Calculations on the band of the Si-O stretch of OH bonded to Hf and Si (mixed with the torsion of OH bonded to Si; 2 modes per cell) at the reacting site before the step Hf-O-H* + GaMe3 → Hf-O-GaMe2* + CH4 (earlier: HfCl4 binds at O-H and loses Cl as HCl, then H2O replaces the grafted group's Cl with OH, releasing HCl (three times)) on α-cristobalite SiO₂(101) with a single-silanol density of 4.9 nm⁻² (computational cell 1.6 nm² in area) with DFT-PBEsol (remark: such values missed their lab check in r2SCAN+rVV10) yield a harmonic band position averaged over modes with intensities as weights of 845 cm^-1.
With r2SCAN+rVV10, we obtain for the etch step PF3(g) → F (on 2 Hf) + PF2 (on 1 Hf and 1 O), with the surface's Hf-O parted (PF3 breaking its P-F bond) on unmodified (001) face of monoclinic-phase HfO₂ (periodic surface cell, 1.06 nm² in area) (remark: the surface is metastable, as it has a lower form) a change in zero-point energy from the adsorbed state to the transition state of -0.01 eV, a ZPE correction to the transition-state energy (vs. separated reactants) of 0.01 eV, a ZPE correction to the adsorption energy before reaction of 0.02 eV and a reaction ZPE change, ΔZPE_rxn (product minus separated reactants) of 0.04 eV.